{"formula": "4H-SiC", "sg": "P63mc", "case": "Al on Si's site next to P on Si's site, in its lowest form at each charge", "xc": "DD-r2SCAN", "remark": "not checked against measurements", "lowest principal value of the elastic dipole (positive if it expands the crystal) (charge 0) [eV]": 0.5, "middle principal value of the elastic dipole (positive if it expands the crystal) (charge 0) [eV]": 1.1, "highest principal value of the elastic dipole (positive if it expands the crystal) (charge 0) [eV]": 2.2}
{"formula": "α-Al2O3", "case": "vacant Al site adjacent to a Ca-on-Al substitution, lowest-energy configuration for each charge state", "xc": "HSE06 hybrid DFT", "remark": "the supercell may bias an open shell's anisotropy; not checked against measurements", "lowest principal value of the elastic dipole (positive if it expands the crystal) (charge -3, Fermi level at the valence band top) [eV]": 19.3, "middle principal value of the elastic dipole (positive if it expands the crystal) (charge -3, Fermi level at the valence band top) [eV]": 30.2, "highest principal value of the elastic dipole (positive if it expands the crystal) (charge -3, Fermi level at the valence band top) [eV]": 41.1}
{"formula": "o-HfO2", "sg": "#29", "case": "N-on-O substitution adjacent to a N-on-O substitution, lowest-energy configuration for each charge state", "xc": "r2SCAN meta-GGA", "remark": "the supercell may bias an open shell's anisotropy; not checked against measurements", "lowest principal value of the elastic dipole (positive if it expands the crystal) (charge +3, Fermi level at the valence band top) [eV]": 10.9, "middle principal value of the elastic dipole (positive if it expands the crystal) (charge +3, Fermi level at the valence band top) [eV]": 13.2, "highest principal value of the elastic dipole (positive if it expands the crystal) (charge +3, Fermi level at the valence band top) [eV]": 22.8}
{"formula": "alpha-quartz SiO2", "sg": "#154", "case": "Cu in an interstitial position adjacent to a Ge-on-Si substitution, lowest-energy configuration for each charge state", "xc": "HSE06 hybrid DFT", "remark": "not checked against measurements", "lowest principal value of the elastic dipole (positive if it expands the crystal) (charge +1, Fermi level at the valence band top) [eV]": 1.0, "middle principal value of the elastic dipole (positive if it expands the crystal) (charge +1, Fermi level at the valence band top) [eV]": 1.6, "highest principal value of the elastic dipole (positive if it expands the crystal) (charge +1, Fermi level at the valence band top) [eV]": 3.9}